Simulation summary

When the (001) surface of nickel sulphide in Fm$\bar{3}$m, cubic (9.3 Å slab) is calculated with PBE (remark: doubtful: it includes the strain energy of another functional's geometry), the surface energy γ is 0.28 J m⁻².
We ran r2SCAN on the (100) surface of IrPtGe2 in Pmn21 (9.1 Å film) (remark: doubtful: it includes the strain energy of another functional's geometry) and found that its surface energy γ is 1.73 J m⁻².
We ran PBE+rVV10L on the (100) surface of cubic GeTe in Fm-3m (18.0 Å film) (remark: doubtful: it includes the strain energy of another functional's geometry) and found that its surface energy γ is 0.30 J m⁻².
We ran PBE+D3(BJ) on the (110) surface of antifluorite Mg2Sn in Fm-3m (9.5 Å film) (remark: doubtful: it includes the strain energy of another functional's geometry) and found that its surface energy γ is 0.81 J m⁻².
We ran r2SCAN+rVV10 on the (010) surface of Ta$_{2}$VC$_{3}$ in C2/c, monoclinic (4.6 Å slab) (remark: doubtful: it includes the strain energy of another functional's geometry) and found that its surface energy γ is 3.66 J m⁻².
We ran PBEsol on the (11$\bar{2}$0) surface of HfSiC$_{2}$ in P3m1, trigonal (10.0 Å slab) (remark: doubtful: it includes the strain energy of another functional's geometry) and found that its surface energy γ is 1.43 J m⁻².
We ran PET-MAD-S 1.6 (machine-learned potential) on the (100) surface of BaAg2As2 in I4/mmm (6.7 Å film) and found that its surface energy γ is 0.83 J m⁻².
When the (111) surface of nickel disilicide in Fm$\bar{3}$m, cubic (6.3 Å slab) is calculated with PET-OMat-S (machine-learned potential), the surface energy γ is 1.14 J m⁻².
We ran PBE+rVV10L on the (11$\bar{2}$0) surface of WC-type molybdenum mononitride in P$\bar{6}$m2, hexagonal (8.6 Å slab) (remark: doubtful: it includes the strain energy of another functional's geometry) and found that its surface energy γ is 2.29 J m⁻².
When the (001) surface of WMoC in P21/c (9.1 Å film) is calculated with PET-MAD-S 1.6 (machine-learned potential), the surface energy γ is 3.29 J m⁻².
We ran PBE+D3(BJ) on the (11-20) surface of AgInSe2 in P3m1 (8.6 Å film) (remark: doubtful: it includes the strain energy of another functional's geometry) and found that its surface energy γ is 0.30 J m⁻².
We ran PBEsol+D3(BJ) on the (001) surface of Au$_{3}$Cd$_{2}$ in C2/m, monoclinic (9.5 Å slab) (remark: doubtful: it includes the strain energy of another functional's geometry) and found that its surface energy γ is 1.68 J m⁻².
When the (110) surface of zinc-blende GaAs in F-43m (10.0 Å film) is calculated with PET-OMat-S (machine-learned potential), the surface energy γ is 0.55 J m⁻². Measurements on it find a surface energy of 0.86 J/m² (zinc-blende, (110) face).
When the (100) surface of LaSi2NbO8 in I-4m2 (6.9 Å film) is calculated with optB88-vdW (remark: doubtful: it includes the strain energy of another functional's geometry), the surface energy γ is 0.72 J m⁻².
When the (111) surface of cubic strontium difluoride in Fm$\bar{3}$m, cubic (16.6 Å slab) is calculated with r2SCAN (remark: doubtful: it includes the strain energy of another functional's geometry), the surface energy γ is 0.43 J m⁻². As measured, the (111) surface of SrF2 (Fm-3m) has a surface energy of 0.42 J/m² (single crystal, (111) face, cleavage).
We ran PBE on the (100) surface of B11 TiCu (6.2 Å slab) (remark: doubtful: it includes the strain energy of another functional's geometry) and found that its surface energy γ is 1.99 J m⁻².
When the (110) surface of CoCu$_{2}$Ti in P4mm, tetragonal (4.3 Å slab) is calculated with EAM (force field), the surface energy γ is 1.63 J m⁻².
We ran SCAN on the (101) surface of yttrium oxide chloride in P4/nmm, tetragonal (9.9 Å slab) (remark: doubtful: it includes the strain energy of another functional's geometry) and found that its surface energy γ is 0.90 J m⁻².
We ran PW91 on the (010) surface of TiTaSi4 in Amm2 (7.1 Å film) (remark: doubtful: it includes the strain energy of another functional's geometry) and found that its surface energy γ is 1.69 J m⁻².
When the (11$\bar{2}$0) surface of AlGaAs$_{2}$ in P3m1, trigonal (16.0 Å slab) is calculated with PET-MAD-S 1.6 (machine-learned potential), the surface energy γ is 0.69 J m⁻².
When the (001) surface of RuIn3 in P42/mnm (11.1 Å film) is calculated with PET-OMAD-S (machine-learned potential), the surface energy γ is 1.41 J m⁻².
When the (11$\bar{2}$0) surface of Ge$_{2}$SiC in P3m1, trigonal (5.4 Å slab) is calculated with PBE, the surface energy γ is 0.83 J m⁻².
When the (10-10) surface of wurtzite GaN in P63mc (8.4 Å film) is calculated with PW91 (remark: doubtful: it includes the strain energy of another functional's geometry), the surface energy γ is 1.51 J m⁻².
We ran CHGNet 0.3.0 (machine-learned potential) on the (11$\bar{2}$0) surface of aluminum(III) oxide in R$\bar{3}$, rhombohedral (4.8 Å slab) and found that its surface energy γ is 1.12 J m⁻². When Al2O3 (phase not stated) is measured, the mean surface energy is 0.905 J/m² (polycrystal).